ωB97M-V//ωB97X-D3(BJ) run on the gas-phase reaction SiCl3(CH2CH2CH3) + SiH3OSiOSiH3 → SiCl(OSiH3)2(SiCl2(CH2CH2CH3)), second reactant: a molecular model of a twofold Si, which is a silylene; surface modeled: silica (remark: not checked against measurements) finished: ΔrG(300 °C, 1 bar) = -25.6 kJ/mol, ΔrG(400 °C, 1 bar) = -5.9 kJ/mol